formula; theory; remark; effective work function (EWF) [eV]
a-Al₂O₃ covered by Al₃Nb; r²SCAN; "a learned potential made the glass; this method failed a lab check: effective work function on HfO₂"; 3.81